DFT (PBE) predicts that SiGe (P3m1) (at 3 GPa) has a change in volume of -3.619 %.
DFT (PBEsol) predicts that PbGe$_{5}$C$_{2}$ (P3m1) (at 16 GPa) has a change in volume of -12.84 %.
DFT (PBEsol) predicts that DyNbS4 (I-4m2) (at 1 GPa) has a change in volume of -2.047 %.
DFT (PBE) predicts that LaInSb (I4$_{1}$md) (at 1.5 GPa) has a change in volume of -3.080 %.
DFT (PBE) predicts that alpha-copper indium diselenide (at 0.5 GPa) has a change in volume of -0.911 %.
DFT (PBE) predicts that Ti2YScO6 (P3m1) (at 1.5 GPa) has a change in volume of -1.059 %.
DFT (PBE) gives MgInAlO$_{4}$ (R3m) (at 3 GPa) a change in volume of -1.832 %.
r2SCAN+D3(BJ) gives moschelite (mercurous iodide) (at 1 GPa) a change in volume of -5.306 %.
DFT (PBE) predicts that MnPtNi6 (P4/mmm) (at 20 GPa) has a change in volume of -8.470 %.
DFT (PBEsol) predicts that ZrNb$_{4}$VN$_{6}$ (P3m1) (at 12 GPa) has a change in volume of -3.415 %.
DFT (r2SCAN) gives Ta$_{2}$Al$_{3}$C$_{4}$ (P6$_{3}$/mmc) (at 5 GPa) a change in volume of -2.094 %.
rVV10 gives AlB2N3 (R32) (at 2 GPa) a change in volume of -5.423 %.